We ran r²SCAN on cesium magnesium tin telluride (Cs2MgSnTe4) in I-42m and found that its shear modulus is 9 GPa and its Young's modulus E is 24 GPa.
We ran r²SCAN on scandium carbide (ScC) in I4/mmm and found that its shear modulus is 58 GPa and its Young's modulus E is 150 GPa.
When silver zinc gallium oxide (AgZn2GaO4) in I-42m is calculated with r²SCAN, the shear modulus is 28 GPa and the Young's modulus E is 78 GPa.
When bismuth scandium oxide (BiScO3) in R3c is calculated with r²SCAN, the shear modulus is 42 GPa and the Young's modulus E is 109 GPa.
We ran r²SCAN on intermetallic ScTi2Al5 in P4/mmm and found that its shear modulus is 75 GPa and its Young's modulus E is 181 GPa.
When intermetallic Lu2Cu2In in P4/mbm is calculated with r²SCAN, the shear modulus is 42 GPa and the Young's modulus E is 109 GPa.
When hafnium aluminum carbide (Hf3AlC) in Cmcm is calculated with r²SCAN, the shear modulus is 110 GPa and the Young's modulus E is 266 GPa.
We ran r²SCAN on titanium niobium germanide (Ti4NbGe3) in P-31m and found that its shear modulus is 80 GPa and its Young's modulus E is 203 GPa.